Formula; Space group; Theory; Result
hexagonal Ca₃As₂P; P6̄2m; r²SCAN+rVV10; "root-mean-square displacement of Ca along one axis at 0 K 0.051 Å; root-mean-square displacement of As along one axis at 0 K 0.043 Å; root-mean-square displacement of P along one axis at 0 K 0.052 Å"
orthorhombic Ca₂ZrO₄; Pbam; DFT (r2SCAN); "root-mean-square displacement of Ca along one axis at 0 K 0.045 Å; root-mean-square displacement of Zr along one axis at 0 K 0.034 Å; root-mean-square displacement of O along one axis at 0 K 0.055 Å"
Cs3PO4; Pnma; DFT (r2SCAN); "root-mean-square displacement of Cs along one axis at 0 K 0.048 Å; root-mean-square displacement of P along one axis at 0 K 0.047 Å; root-mean-square displacement of O along one axis at 0 K 0.073 Å"
monoclinic SrInF₅; C2/c; DFT (r2SCAN); "root-mean-square displacement of Sr along one axis at 0 K 0.041 Å; root-mean-square displacement of In along one axis at 0 K 0.033 Å; root-mean-square displacement of F along one axis at 0 K 0.061 Å"
monoclinic YIn₂AlS₆; C2/c; r²SCAN+rVV10; "root-mean-square displacement of Y along one axis at 0 K 0.046 Å; root-mean-square displacement of In along one axis at 0 K 0.043 Å; root-mean-square displacement of Al along one axis at 0 K 0.053 Å; root-mean-square displacement of S along one axis at 0 K 0.054 Å"
rhombohedral CdRhF₆; R3̄; DFT (r2SCAN); "root-mean-square displacement of Cd along one axis at 0 K 0.044 Å; root-mean-square displacement of Rh along one axis at 0 K 0.037 Å; root-mean-square displacement of F along one axis at 0 K 0.069 Å"
Ag2ZnSiSe4; I-4; DFT (r2SCAN); "root-mean-square displacement of Ag along one axis at 0 K 0.056 Å; root-mean-square displacement of Zn along one axis at 0 K 0.051 Å; root-mean-square displacement of Si along one axis at 0 K 0.049 Å; root-mean-square displacement of Se along one axis at 0 K 0.046 Å"
cubic Dy₃Au₃Sb₄; I4̄3d; DFT (r2SCAN); "root-mean-square displacement of Dy along one axis at 0 K 0.036 Å; root-mean-square displacement of Au along one axis at 0 K 0.035 Å; root-mean-square displacement of Sb along one axis at 0 K 0.036 Å"
orthorhombic Ru₄Si₃; Pnma; DFT (r2SCAN); "root-mean-square displacement of Ru along one axis at 0 K 0.032 Å; root-mean-square displacement of Si along one axis at 0 K 0.048 Å"
monoclinic Ba₃Al₁₀TiO₂₀; C2/m; DFT (r2SCAN); "root-mean-square displacement of Ba along one axis at 0 K 0.038 Å; root-mean-square displacement of Al along one axis at 0 K 0.043 Å; root-mean-square displacement of Ti along one axis at 0 K 0.039 Å; root-mean-square displacement of O along one axis at 0 K 0.055 Å"
AlB2-type VB₂; -; DFT (r2SCAN); "root-mean-square displacement of V along one axis at 0 K 0.035 Å; root-mean-square displacement of B along one axis at 0 K 0.051 Å"
hexagonal KMn(CO₃)F; P6̄c2; r²SCAN+U; "root-mean-square displacement of K along one axis at 0 K 0.062 Å; root-mean-square displacement of Mn along one axis at 0 K 0.048 Å; root-mean-square displacement of C along one axis at 0 K 0.055 Å; root-mean-square displacement of O along one axis at 0 K 0.067 Å; root-mean-square displacement of F along one axis at 0 K 0.081 Å"